First-principles data

Within PBEsol ΔSCF on r2SCAN geometries, antisite gallium on the zinc sublattice paired with a lithium substitutional on zinc in monoclinic InGaZnO$_4$ in P2/m (Ga and Zn ordered in rows, charge 0, atom: O with 2 Ga at 1.87 to 2.04 Å, 1 Zn at 1.96 Å and 1 Li at 1.97 Å, 2.0 Å from the defect) (remark: such values missed their lab check) is found to have a core-level O 1s binding-energy shift (relative to the same site in the perfect crystal) of -0.36 eV and a core-level O 1s binding-energy shift (relative to the mean over O's sites in the perfect crystal) of -0.27 eV.